- bare Cu(111) versus 4H-SiC(0001), with one OH on each top Si atom, initial uptake of HfCl4 with no inhibitor, precursor at 10 Pa: transition-state theory on rev-vdW-DF2//r2SCAN+rVV10 (no better than guessing on published processes) (remark: this method missed its lab check on sticking probabilities; first steps on ideal surfaces, not a film's selectivity; the limits are for a further step that takes 1 s or no time; this approach missed its lab check on selectivity) lower bound of log10 of the Cu(111)-to-hydroxylated-SiC uptake-rate ratio at 150 °C -8.8, lower bound of log10 of the Cu(111)-to-hydroxylated-SiC uptake-rate ratio at 250 °C -10.1, lower bound of log10 of the Cu(111)-to-hydroxylated-SiC uptake-rate ratio at 350 °C -10.6, log₁₀ of uptake rate on Cu(111) over hydroxylated SiC (upper limit, 150 °C) 0.0, log₁₀ of uptake rate on Cu(111) over hydroxylated SiC (upper limit, 250 °C) 0.1, log₁₀ of uptake rate on Cu(111) over hydroxylated SiC (upper limit, 350 °C) 0.4